DFT results

rev-vdW-DF2 predicts that the band of the O-H stretch of OH bonded to Ge (one mode per cell) at the reacting site after the step Ge-O-H* + HfCl4 → Ge-O-HfCl3* + HCl (earlier: GeCl4 binds at O-H and loses Cl as HCl, then H2O replaces the grafted group's Cl with OH, releasing HCl (three times)) on (101) surface of α-cristobalite SiO₂ with 4.9 Q³ silanols/nm² (lateral cell size 1.6 nm²) (remark: the product may have lower forms) has a mean internuclear distance r of the bonds taking part in the stretch of 0.978 Å.
r2SCAN+rVV10 predicts that the band of the symmetric W-F stretch of F bonded to Ru and W (one mode per cell) at the reacting site after the step WF6 → WF5* + F* on clean Ru(0001) surface (lateral cell size 1.0 nm²) (remark: the product may have lower forms) has a mean internuclear distance r of the bonds taking part in the stretch of 1.971 Å and a Cartesian force constant of the bonded pair projected onto the bond axis of 12.7 eV/Å².
r2SCAN+rVV10 predicts that the band of the antisymmetric Si-N stretch of NH bonded to two Si (one mode per cell) at the reacting site after the step N-H* + SiHCl3 → N-SiHCl2* + HCl on β-Si₃N₄(0001) functionalized with NH₂ at 6.0/nm² and NH at 6.0/nm² (lateral cell size 1.5 nm²) (remark: the product may have lower forms) has a mean internuclear distance r of the bonds taking part in the stretch of 1.688 Å and a Cartesian force constant of the bonded pair projected onto the bond axis of 23.9 eV/Å².
r2SCAN+rVV10 predicts that the band of the Si-H stretch of SiH bonded to three Si (one mode per cell) beside the reacting site before the step H2O(g) → OH* + H* (at two bonded surface atoms (bare Si and bare Si)) on Si(110) with adsorbed H covering the rest of the surface (lateral cell size 1.3 nm²) has a mean internuclear distance r of the bonds taking part in the stretch of 1.496 Å and a Cartesian force constant of the bonded pair projected onto the bond axis of 15.7 eV/Å².
rev-vdW-DF2 predicts that the band of the O-H stretch of OH bonded to two Al (the lower in wavenumber of 2 such; 2 modes per cell) at the reacting site before the step O-H* + HfBr4 → O-HfBr3* + HBr on OH-terminated α-Al₂O₃(0001) with 15.3 bridging OH nm⁻² (lateral cell size 1.4 nm²) has a mean internuclear distance r of the bonds taking part in the stretch of 0.972 Å.